Simulation summary

| formula | space group | functional | remark | energy of mixing from IrAsO4 and IrPO4 in the I41md structure [meV/atom] |
|---|---|---|---|---|
| Ir2AsPO8 | Imm2 | r2SCAN | doubtful: the cell and its end members may not have kept one structure | 7.885 |